Calculated properties

N in-diffusion at Si-terminated tetragonal MoSi2(112), 4 N adatoms per cell (4.8 per nm²), the least tightly bound one going from its lowest-energy absorbed state up to 2.15 Å deep to the lowest-energy one 2.15–4.3 Å deep, the rest staying on the surface by r2SCAN+rVV10 on rescaled rev-vdW-DF2 geometries (remark: not checked against measurements; not the effective barrier, as the route passes a lower minimum that would trap the atom) => energy of the saddle point relative to the starting site, without zero-point energy 1.92 eV